{"formula": "Si", "case": "C interstitial defect paired with a substitutional Sb impurity, charge 0, spin 1/2, about Cs symmetry, nucleus: C with 3 Si at 1.77 to 1.80 Å, part of the defect, 1.77 Å from the atom with the most spin", "xc": "DD-PBE0 on HSE06 geometries", "net unpaired spin inside the atomic Voronoi polyhedron [electrons]": 0.011}